Calculated properties

With r2SCAN ΔSCF on HSE06 geometries, we obtain for a Hf atom (bonded to 1 H at 1.90 Å and 6 O at 1.98 to 2.50 Å; bonded to the added H; 3.5 Å into the amorphous HfO2 from the interface) at interstitial H (charge -1; 2.9 Å into the amorphous HfO2 from the interface) in a stack of amorphous HfO2 on amorphous SiO2 (remark: atoms' shifts narrowly missed their lab check; one small model of the interface; includes a wider rearrangement of the stack; the frozen core made Hf's shifts 21% too large in test molecules) a core-level Hf 4f binding-energy shift (relative to the same atom without the defect) of -0.46 eV.